Computed values

PBE run on Si2GeO6 (space group #21) (remark: doubtful: it includes the strain energy of another functional's geometry) finished: energy of mixing ΔE_mix (reference states: SiO2 and GeO2, both in space group P6222) = 3.024 meV/atom